First-principles data

Formula & Symmetry & Case & Method & Remark & Total formation energy of the relaxed residual defects [eV] \\
\hline
GaN & P6_3mc, no. 186 & N PKA, wurtzite structure, bonded to 4 Ga, 192-atom cell at 0 K, kicked along [-1 0.57 0.43 0.55], 33° from pointing at a bonded neighbour, on a line that passes 1.1 Å from the Ga atom 1.6 Å ahead, one trajectory after a recoil of 17.2 eV & RPBE on r2SCAN geometries & not checked against measurements & 7.74 \\